sublimation 1/2 Ga2(C7H17N2)2H4(s) → GaC7H19N2(g) (C7H17N2 has SMILES CN(C)CC(C)(C)C[NH-]), crystal of discrete molecules packed in P21/c, 2 f.u. in the primitive cell | r2SCAN+rVV10//rev-vdW-DF2 (remark: the same calculation in rev-vdW-DF2 missed its lab check on differences between like compounds) | static-lattice sublimation energy 123.1 kJ/mol | heat of sublimation at 298 K (approximated as static energy − 2RT) 118.1 kJ/mol